r²SCAN gives the (103) surface of Ba2IrO4 (I41/acd) (ending in BaO2 over Ir) an outward relaxation of surface O atoms relative to the slab center of -0.07 Å and an outward relaxation of surface Ba atoms relative to the slab center of -0.11 Å.